| Formula | Symmetry | Functional | Density [g/cm³] | States at Fermi level [per eV per atom] |
|---|---|---|---|---|
| BaCdCo2O5 | P4/mmm | r2SCAN+U+rVV10 | 6.78 | 0.359 |